Calculations on PtPdRhNi (I-4m2) with DFT (r2SCAN) yield a ΔH_f of -0.01 eV/atom.
Calculations on Pd3Cu3Se8 (R-3m) with DFT (r2SCAN) yield a ΔH_f of -0.26 eV/atom.
With DFT (r2SCAN), we obtain for CuNbGe (Pnma) a ΔH_f of -0.33 eV/atom.
With DFT (r2SCAN), we obtain for AgKB2Cl8 (R-3) a ΔH_f of -1.23 eV/atom.
With DFT (r2SCAN), we obtain for Mg3Rh3Ga2 (Immm) a ΔH_f of -0.54 eV/atom.
With DFT (r2SCAN), we obtain for MgSc2C (P63/mmc) a ΔH_f of -0.44 eV/atom.
With r²SCAN+rVV10, we obtain for C3H10HgI3N (P21/c) a ΔH_f of -0.27 eV/atom.
Calculations on C13H8BrI2NO (P-1) with r²SCAN+rVV10 yield a ΔH_f of 0.01 eV/atom.
Calculations on ZnMo4Ta5 (P4/mmm) with DFT (r2SCAN) yield a ΔH_f of -0.16 eV/atom.
With r²SCAN+U, we obtain for NiCrO4·H2O (C2/c) a ΔH_f of -1.41 eV/atom.
With DFT (r2SCAN), we obtain for Ba2CaCrO6 (Fm-3m) a ΔH_f of -2.65 eV/atom.
With DFT (r2SCAN), we obtain for In3VTi4 (P4/mmm) a ΔH_f of -0.19 eV/atom.
With DFT (r2SCAN), we obtain for ordered Ta1.5Nb0.5W (P4/mmm) a ΔH_f of -0.06 eV/atom.
With r²SCAN+rVV10, we obtain for Sn2CdBaF8 (P2/m) a ΔH_f of -2.86 eV/atom.
With DFT (r2SCAN), we obtain for Sn5Sc3 (Fddd) a ΔH_f of -0.39 eV/atom.
With DFT (r2SCAN), we obtain for Al2Nb3Hf3 (Pmmm) a ΔH_f of -0.22 eV/atom.
Calculations on Ti3AsN2 (P63/mmc) with DFT (r2SCAN) yield a ΔH_f of -1.55 eV/atom.
With r²SCAN+rVV10, we obtain for Bi3Rb4SbSe8 (R-3m) a ΔH_f of -0.88 eV/atom.
Calculations on Sc10Sn3Sb3 (P-62m) with DFT (r2SCAN) yield a ΔH_f of -0.86 eV/atom.
With DFT (r2SCAN), we obtain for Cs3Ba2CeO6 (C2/m) a ΔH_f of -2.34 eV/atom.
With r²SCAN+U, we obtain for FeV2O5 (Cmcm) a ΔH_f of -2.23 eV/atom.
With DFT (r2SCAN), we obtain for Cu2Pt5Pd2 (C2/m) a ΔH_f of -0.08 eV/atom.
Calculations on C6H16Cl2N2Pd (Cc) with r²SCAN+rVV10 yield a ΔH_f of -0.25 eV/atom.
With DFT (r2SCAN), we obtain for SrCuScSe3 (Cmcm) a ΔH_f of -1.69 eV/atom.